RPBE on rescaled r2SCAN geometries predicts that the complex of an interstitial O atom and a substitutional S_Mo defect in cubic Mo (Im-3m) (separated by 4.09 Å, 1 host atom adjacent to both, 5 Mo around O, 108-site supercell) (remark: not checked against measurements; the interaction reaches far, so further shells and periodic images may matter) has an E<sub>b</sub> (positive if bound) of 0.561 eV.
r²SCAN gives the H-N pair (interstitial H and interstitial N) in Ru (P63/mmc) (96-site supercell, 5.06 Å apart, sharing no host neighbours, H beside 6 Ru, N beside 6 Ru) (remark: not checked against measurements) an E<sub>b</sub> (positive if bound) of -0.014 eV.